Simulation summary

Q: What does DFT (PBEsol) give for Al4Ge in I4/m (remark: without LO-TO splitting)?
A: The highest-frequency Γ mode without LO–TO splitting is 284 cm^-1.

Q: What does r2SCAN meta-GGA give for CuCrTe4 in P2/m, #10 (in the CrAuTe4 lattice) (remark: without LO-TO splitting)?
A: The highest-frequency Γ mode without LO–TO splitting is 221 cm^-1.

Task: estimate the HSE06 hybrid DFT result for Zn3Ag2Sc in P6/mmm, #191 (remark: without LO-TO splitting).
Answer: highest-frequency Γ mode without LO–TO splitting 258 cm^-1

Task: estimate the r2SCAN meta-GGA result for A15 AuTa3 (ε_biax = +0.5% in the (001) plane) (remark: without LO-TO splitting).
Answer: highest-frequency Γ mode without LO–TO splitting 224 cm^-1

Task: estimate the DFT-LDA result for Cs4Cd2SnSi in Amm2 (remark: without LO-TO splitting).
Answer: highest-frequency Γ mode without LO–TO splitting 297 cm^-1

Task: estimate the HSE06 hybrid DFT result for GaLiBe2Se4 in I-42m, #121 (remark: without LO-TO splitting).
Answer: highest-frequency Γ mode without LO–TO splitting 524 cm^-1

Q: What does PET-OMAD-S (machine-learned potential) give for CuRu2Ta in Fm-3m, #225 (remark: without LO-TO splitting)?
A: The highest-frequency Γ mode without LO–TO splitting is 199 cm^-1.

Task: estimate the PET-MAD-S 1.6+D3(BJ) (machine-learned potential) result for ZnCdRb2P2 in P-6m2, #187 (remark: without LO-TO splitting).
Answer: highest-frequency Γ mode without LO–TO splitting 323 cm^-1

Q: What does r2SCAN meta-GGA give for Mg5CaSb4 in P-3m1, #164 (remark: without LO-TO splitting)?
A: The highest-frequency Γ mode without LO–TO splitting is 255 cm^-1.

Q: What does r2SCAN+D3(BJ) give for CH2N4 in P1, #1 (4 GPa) (remark: without LO-TO splitting)?
A: The highest-frequency Γ mode without LO–TO splitting is 3341 cm^-1.

Task: estimate the DFT (PBEsol) result for CdCu2SiS2Te2 in Fmm2, #42 (remark: without LO-TO splitting).
Answer: highest-frequency Γ mode without LO–TO splitting 426 cm^-1

Q: What does r2SCAN meta-GGA give for Al2InN3 in P3m1, #156 (under biaxial strain of +2.25% in the (10-10) plane, other dimensions fixed) (remark: without LO-TO splitting)?
A: The highest-frequency Γ mode without LO–TO splitting is 798 cm^-1.